Calculated properties

amorphous InGaZnO4 of low density (4.75 g/cm³), O atom (bonded to 1 Ga and 2 Zn; 2.92 Å from the defect) at interstitial H (charge +1; as a hydroxyl; nearest metals Ga at 2.2 Å, Zn at 2.3 Å, Zn at 2.4 Å, In at 3.1 Å and Ga at 3.1 Å) / r²SCAN (remark: such values missed their lab check; a learned potential made the glass; includes a lasting rearrangement of the glass) / quadrupole coupling C_Q of ¹⁷O: 5.04 MHz / field-gradient asymmetry η: 0.09
a-InGaO (In:Ga = 3:1), O atom (bonded to 4 In; 2.90 Å from the defect) at an O vacancy holding two H (charge 0; as two H on metals; the missing O was bonded to 3 In; nearest metals In at 1.9 Å, In at 2.1 Å, In at 2.1 Å, In at 3.7 Å and In at 3.7 Å) / r²SCAN (remark: such values missed their lab check; a learned potential made the glass) / quadrupole coupling C_Q of ¹⁷O: 4.25 MHz / field-gradient asymmetry η: 0.54
amorphous indium gallium zinc oxide with an atomic ratio of In:Ga:Zn = 1:1:2, O atom (bonded to 2 In and 2 Zn; 3.88 Å from the defect) at interstitial H (charge +1; as a hydroxyl; nearest metals Zn at 2.3 Å, Ga at 2.4 Å, Ga at 2.7 Å, Zn at 2.9 Å and Zn at 3.1 Å) / HSE06 on r²SCAN geometries (remark: such values missed their lab check; a learned potential made the glass; includes a lasting rearrangement of the glass) / quadrupole coupling C_Q of ¹⁷O: -1.85 MHz
amorphous indium gallium zinc oxide with an atomic ratio of In:Ga:Zn = 5:1:6, O atom (bonded to 1 In and 3 Zn; 2.91 Å from the defect) at an O vacancy holding one H (charge -1; as H on metal; the missing O was bonded to 1 In and 3 Zn; nearest metals Zn at 1.6 Å, Zn at 1.8 Å, In at 2.0 Å, Zn at 2.2 Å and Zn at 3.1 Å) / r²SCAN (remark: such values missed their lab check; a learned potential made the glass; it may ionize in a larger cell; metals trap two of the electrons, and in HSE06 such forms are almost never as stable as charge +1) / quadrupole coupling C_Q of ¹⁷O: 2.65 MHz / field-gradient asymmetry η: 0.57
amorphous Ga2O3 (a-Ga2O3), O atom (bonded to 3 Ga; 3.58 Å from the defect) at interstitial H (charge -1; as H on metal; nearest metals Ga at 1.7 Å, Ga at 1.8 Å, Ga at 2.6 Å, Ga at 3.2 Å and Ga at 3.4 Å) / r²SCAN (remark: such values missed their lab check; a learned potential made the glass; usually not the lowest form at this charge) / quadrupole coupling C_Q of ¹⁷O: 5.75 MHz / field-gradient asymmetry η: 0.37
a-GaZnO (Ga:Zn = 5:1), O atom (bonded to 1 Ga and 2 Zn at 1.88 to 1.93 Å), quenched structure 1, no defects / r²SCAN with semicore states (remark: such values missed their lab check; a learned potential made the glass) / quadrupole coupling C_Q of ¹⁷O: 5.39 MHz
a-GaZnO (Ga:Zn = 1:2), O atom (bonded to 4 Zn; 2.89 Å from the defect) at an O vacancy holding two H (charge 0; as two H on metals; the missing O was bonded to 1 Ga and 3 Zn; nearest metals Zn at 1.6 Å, Ga at 1.9 Å, Zn at 1.9 Å, Zn at 3.0 Å and Zn at 3.2 Å) / LAK on r²SCAN geometries (remark: such values missed their lab check; a learned potential made the glass) / quadrupole coupling C_Q of ¹⁷O: 2.34 MHz
amorphous indium gallium zinc oxide with an atomic ratio of In:Ga:Zn = 2:2:1, O atom (bonded to 2 In, 1 Ga and 1 Zn at 1.93 to 2.15 Å), quenched structure 3, no defects / r²SCAN (remark: such values missed their lab check; a learned potential made the glass) / quadrupole coupling C_Q of ¹⁷O: 2.71 MHz / field-gradient asymmetry η: 0.46
amorphous In-Ga-Zn oxide (In:Ga:Zn = 4:1:1), O atom (bonded to 3 In and 1 Zn; 2.64 Å from the defect) at interstitial H (charge -1; as a hydroxyl; nearest metals Zn at 2.3 Å, In at 2.5 Å, In at 2.6 Å, In at 2.6 Å and In at 2.8 Å) / HSE06 on r²SCAN geometries (remark: such values missed their lab check; a learned potential made the glass; it may ionize in a larger cell; metals trap two of the electrons, and in HSE06 such forms are almost never as stable as charge +1) / quadrupole coupling C_Q of ¹⁷O: 3.31 MHz
amorphous indium gallium zinc oxide with an atomic ratio of In:Ga:Zn = 2:1:2, O atom (bonded to 1 Ga and 3 Zn; 3.31 Å from the defect) at an O vacancy (charge +2; the missing O was bonded to 2 In and 1 Zn; nearest metals In at 2.1 Å, In at 2.4 Å, Zn at 2.7 Å, Ga at 3.1 Å and Zn at 3.4 Å) / HSE06 on r²SCAN geometries (remark: such values missed their lab check; a learned potential made the glass) / quadrupole coupling C_Q of ¹⁷O: -1.42 MHz
a-InZnO (In:Zn = 1:1), O atom (bonded to 2 In and 2 Zn; 2.85 Å from the defect) at interstitial H (charge +1; as a hydroxyl; nearest metals Zn at 2.2 Å, Zn at 2.3 Å, In at 2.4 Å, Zn at 2.8 Å and In at 2.9 Å) / r²SCAN (remark: such values missed their lab check; a learned potential made the glass; the sign means little, as η is near 1) / quadrupole coupling C_Q of ¹⁷O: -1.17 MHz / field-gradient asymmetry η: 0.96
amorphous In-Ga-Zn oxide (In:Ga:Zn = 1:1:4), O atom (bonded to 2 Ga and 2 Zn at 1.87 to 2.32 Å), defect-free, quenched sample 4 / r²SCAN (remark: such values missed their lab check; a learned potential made the glass; the sign means little, as η is near 1) / quadrupole coupling C_Q of ¹⁷O: -3.55 MHz / field-gradient asymmetry η: 0.96